a Σ11(113) grain boundary in Rh with B in hole 1 and H in hole 2 / LDA (Quantum ESPRESSO, on a learned potential's structure) / segregation energy per defect -0.47 eV / boundary energy -0.711 J/m²
a Σ7 twist (0001) grain boundary in Ru with S for its roomy atom / r2SCAN / segregation energy per defect -1.65 eV / boundary energy 0.586 J/m² / excess volume 0.402 Å / specific resistance 0.6058 fΩ m²
Σ13(320) CSL boundary in Mo containing a roomy-site monovacancy and decorated with S both in interstitial void 2 and in place of the tight-site Mo atom / PET-MAD (a learned potential) / segregation energy per defect -2.28 eV / excess volume 0.895 Å
Σ11(113) grain boundary in Cu with substitutional S at the loose site in a 4-fold supercell / PET-MAD (a learned potential) / segregation energy per defect -0.201 eV / boundary energy 0.267 J/m² / excess volume 0.477 Å